Computed values

N_O + H near the interface of amorphous HfO2 on amorphous InGaZn4O7 (6.7 Å into the amorphous InGaZn4O7 from interface 1) was studied in hybrid DFT (HSE06) (remark: one site in one model; includes a wider rearrangement of the stack; an unsure charge correction; its depth differs with its charge; the passivant doesn't stay bonded at the defect; binding against interstitial H probably comes from the glass's unlike sites, not an attraction; not checked against measurements), where its binding energy (positive if bound) relative to interstitial H 5.8 Å into the amorphous InGaZn4O7 (Fermi level at mid-gap of amorphous InGaZn4O7) equals 0.72 eV.